According to LAK on r2SCAN geometries, a Zn atom (bonded to 4 O; 2.26 Å from the defect) at interstitial H (charge -1; as a hydroxyl; nearest metals Zn at 2.2 Å, Zn at 2.3 Å, Ga at 2.4 Å, In at 2.7 Å and In at 3.0 Å) in amorphous-phase InGaZnO4 (remark: such values missed their lab check; a learned potential made the glass; it may ionize in a larger cell; metals trap two of the electrons, and in HSE06 such forms are almost never as stable as charge +1; includes a lasting rearrangement of the glass) has an electric quadrupole interaction constant C_Q(⁶⁷Zn) of 20.7 MHz.

At the r²SCAN level, a Zn atom (with a share of the trapped electrons; neighbours O at 2.01, 2.04 and 2.08 Å; nearest metal Zn at 2.50 Å; 1.87 Å from the defect) at an O vacancy holding one H (charge -1; as H on metal; the missing O was bonded to 4 Zn; nearest metals Zn at 1.6 Å, Zn at 1.8 Å, Zn at 1.9 Å, Zn at 2.1 Å and Zn at 2.9 Å) in amorphous Ga-Zn oxide (Ga:Zn = 1:2) (remark: such values missed their lab check; a learned potential made the glass; it may ionize in a larger cell; metals trap two of the electrons, and in HSE06 such forms are almost never as stable as charge +1) shows an electric quadrupole interaction constant C_Q(⁶⁷Zn) of -16.5 MHz and a ηQ of 0.87.

At the r²SCAN level, a Zn atom (bonded to 4 O; 2.83 Å from the defect) at interstitial H (charge +1; as a hydroxyl; nearest metals Zn at 2.5 Å, Zn at 2.5 Å, Zn at 2.6 Å, Zn at 2.7 Å and Zn at 2.8 Å) in a-In-Zn-O (cation ratio In:Zn = 1:5) (remark: such values missed their lab check; a learned potential made the glass; includes a lasting rearrangement of the glass) shows an electric quadrupole interaction constant C_Q(⁶⁷Zn) of 19.4 MHz and a ηQ of 0.51.

At the r²SCAN level, a Zn atom (bonded to 4 O at 1.93 to 2.00 Å) in amorphous In-Ga-Zn oxide (In:Ga:Zn = 5:1:6) (defect-free, quenched sample 3) (remark: such values missed their lab check; a learned potential made the glass) shows an electric quadrupole interaction constant C_Q(⁶⁷Zn) of 22.3 MHz and a ηQ of 0.43.

According to r²SCAN, a Zn atom (neighbours O at 1.97, 1.97 and 2.07 Å; H at 1.61 Å; nearest metal Zn at 2.63 Å; 1.61 Å from the defect) at interstitial H (charge -1; as H on metal; nearest metals Zn at 1.6 Å, Zn at 1.7 Å, In at 2.7 Å, Zn at 2.7 Å and In at 2.8 Å) in a-In-Zn-O (cation ratio In:Zn = 1:3) (remark: such values missed their lab check; a learned potential made the glass; usually not the lowest form at this charge) has an electric quadrupole interaction constant C_Q(⁶⁷Zn) of 16.7 MHz and a ηQ of 0.25.

According to HSE06 on r2SCAN geometries, a Zn atom (bonded to 4 O; to 5 O without the defect; 2.38 Å from the defect) at interstitial H (charge +1; as a hydroxyl; nearest metals Zn at 2.4 Å, In at 2.5 Å, Zn at 2.6 Å, In at 2.7 Å and Zn at 2.7 Å) in a-In-Zn-O (cation ratio In:Zn = 1:1) (remark: such values missed their lab check; a learned potential made the glass; includes a lasting rearrangement of the glass) has an electric quadrupole interaction constant C_Q(⁶⁷Zn) of 12.2 MHz.

According to HSE06 on r2SCAN geometries, a Zn atom (neighbours O at 2.00, 2.07, 2.09 and 2.15 Å; H at 1.66 Å; nearest metal Zn at 2.85 Å; 1.66 Å from the defect) at interstitial H (charge -1; as H on metal; nearest metals Zn at 1.7 Å, Zn at 1.7 Å, Ga at 2.5 Å, Zn at 3.0 Å and Ga at 3.2 Å) in amorphous In-Ga-Zn oxide (In:Ga:Zn = 1:1:2) (remark: such values missed their lab check; a learned potential made the glass; usually not the lowest form at this charge) has an electric quadrupole interaction constant C_Q(⁶⁷Zn) of 26.5 MHz and a ηQ of 0.32.

At the LAK on r2SCAN geometries level, a Zn atom (bonded to 4 O; 2.54 Å from the defect) at interstitial H (charge -1; as a hydroxyl; nearest metals Zn at 2.4 Å, Zn at 2.5 Å, Zn at 2.6 Å, Ga at 2.6 Å and Zn at 3.0 Å) in amorphous InGaZnO_x (In/Ga/Zn molar ratio 1/3/6) (remark: such values missed their lab check; a learned potential made the glass; metals trap two of the electrons, and in HSE06 such forms are almost never as stable as charge +1; includes a lasting rearrangement of the glass) shows an electric quadrupole interaction constant C_Q(⁶⁷Zn) of -22.5 MHz.

At the LAK on r2SCAN geometries level, a Zn atom (bonded to 4 O; 3.83 Å from the defect) at an O vacancy holding one H (charge +1; as H on metal; the missing O was bonded to 1 In, 1 Ga and 2 Zn; nearest metals Ga at 1.7 Å, Zn at 2.1 Å, Zn at 2.3 Å, In at 2.8 Å and Ga at 3.5 Å) in amorphous InGaZnO_x (In/Ga/Zn molar ratio 1/3/2) (remark: such values missed their lab check; a learned potential made the glass) shows an electric quadrupole interaction constant C_Q(⁶⁷Zn) of 25.8 MHz.

According to HSE06 on r2SCAN geometries, a Zn atom (bonded to 4 O; 3.39 Å from the defect) at interstitial H (charge -1; as a hydroxyl; nearest metals Zn at 2.4 Å, Zn at 2.4 Å, In at 2.7 Å, In at 2.7 Å and Ga at 2.7 Å) in amorphous InGaZnO_x (In/Ga/Zn molar ratio 5/1/3) (remark: such values missed their lab check; a learned potential made the glass; it may ionize in a larger cell; metals trap two of the electrons, and in HSE06 such forms are almost never as stable as charge +1) has an electric quadrupole interaction constant C_Q(⁶⁷Zn) of -19.1 MHz.

According to r²SCAN, a Zn atom (bonded to 4 O at 1.93 to 2.00 Å) in amorphous InGaZnO_x (In/Ga/Zn molar ratio 1/2/1) (defect-free quenched configuration #4) (remark: such values missed their lab check; a learned potential made the glass) has an electric quadrupole interaction constant C_Q(⁶⁷Zn) of 27.9 MHz and a ηQ of 0.52.

According to r²SCAN, a Zn atom (bonded to 5 O at 1.92 to 2.28 Å) in amorphous InGaZnO_x (In/Ga/Zn molar ratio 3/1/1) (defect-free quenched configuration #1) (remark: such values missed their lab check; a learned potential made the glass) has an electric quadrupole interaction constant C_Q(⁶⁷Zn) of -21.3 MHz and a ηQ of 0.44.